DFT results

Task: estimate the PBE0@PBE result for Na4SSe [P4/mmm] (+2% biaxial strain in the (001) plane).
Answer: theoretical smallest direct gap 3.795 eV

Task: estimate the PET-OMat-S (machine-learned potential) result for tetragonal ScIrSi3 [I4mm, no. 107] (+3% uniaxial strain parallel to [110]).
Answer: energy relative to the unstrained cell 4.556 meV/atom and uniaxial stress, positive in tension 2.915 GPa